First-principles data

Within HISS, oxygen vacancy near the a-Al2O3/a-In3GaZn2O8 interface (1.3 Å into the amorphous Al2O3 from interface 1, total charge +1, reaction: H in the O vacancy → the vacancy + H on a nearby anion) (remark: one path at one site in one model; an end point may not be fully relaxed; not checked against measurements) is found to have an ETS − EFS of 1.16 eV.